HSE06-D3(BJ)//r2SCAN+rVV10 with a ωB97M-V cluster correction gives the reaction O-WCl4* + H2O + H2O → O-WCl3(OH)* + HCl + H2O (co-reactant's ligand exchange; following O-H* + WCl5 → O-WCl4* + HCl; the grafted W is bonded to one O and one OH of the surface) on α-cristobalite SiO2(101) surface with a single-silanol density of 4.9 nm⁻² (slab model with a 1.63 nm² lateral cell) (remark: not checked against measurements) a co-adsorption energy of both molecules before reaction (negative if bound) of -2.07 eV, a reaction energy (from the separated reactants to the separated products) of 0.07 eV, a reaction energy (from the separated reactants to the adsorbed products, before desorption) of -0.76 eV and a desorption energy of both gaseous products of 0.83 eV.